First-principles data

When tricarbonyl(2,3-dimethylbutadiene)ruthenium adsorbed on a full inhibitor layer of trimethoxy(propyl)silane (bound by Si(nPr)(OMe)3 + H* → SiC5H13O2* + CH4O; 2.8 per nm²), less one molecule per cell, on amorphous SiO2 with 4.1×10¹⁴ OH/cm² (1.45 nm² cell, gas at 10 Pa) is calculated with transition-state theory on optB88-vdW//r²SCAN+rVV10 (remark: not checked against measurements; one patch of a glass that a learned potential made; the slab has a lower form; with estimated vibrations), the log10 of the equilibrium fractional coverage by the intact molecule, ignoring reactions (250 °C) is -4.0.

We ran transition-state theory on optB88-vdW//r²SCAN+rVV10 on HfCl4 adsorbed on a full inhibitor layer of butanal (bound by butanal → C4H7O* + ½ H2; 4.0 per nm²), less one molecule per cell, on bare W(110) surface (1.48 nm² cell, gas at 10 Pa) (remark: not checked against measurements; with estimated vibrations) and found that its log10 of the equilibrium fractional coverage by the intact molecule, ignoring reactions (250 °C) is 0.0.

We ran transition-state theory on r²SCAN+rVV10 on (cyclopentadienyl)tris(dimethylamido)hafnium adsorbed on a full inhibitor layer of trimethoxy(propyl)silane (bound by Si(nPr)(OMe)3 → SiC6H15O3* + ½ H2; 1.9 per nm²) on bare Ru(0001) surface (1.57 nm² cell, gas at 10 Pa) (remark: not checked against measurements; with estimated vibrations) and found that its log10 of the equilibrium fractional coverage by the intact molecule, ignoring reactions (250 °C) is -8.5.

We ran transition-state theory on ωB97M-V//r²SCAN+rVV10 on Mo(CO)6 adsorbed on a full inhibitor layer of benzotriazole (bound by benzotriazole + NH2* → C6H4N3* + NH3; 3.4 per nm²), less one molecule per cell, on amorphous Si3N4 film surface with NH2 and NH site densities of 4.3 and 4.3 nm⁻², respectively (1.16 nm² cell, gas at 10 Pa) (remark: not checked against measurements; one patch of a glass that a learned potential made; the slab has a lower form; with estimated vibrations) and found that its log10 of the equilibrium fractional coverage by the intact molecule, ignoring reactions (250 °C) is -5.9.

When methoxo(methyl)bis(methylcyclopentadienyl)hafnium adsorbed on amorphous Al2O3 with 7.2×10¹⁴ OH/cm² (2.22 nm² cell, gas at 10 Pa) is calculated with transition-state theory on r²SCAN+rVV10 (remark: not checked against measurements; includes a rearrangement of the surface; one patch of a glass that a learned potential made; the slab has a lower form), the log10 of the equilibrium fractional coverage by the intact molecule, ignoring reactions (250 °C) is -6.0.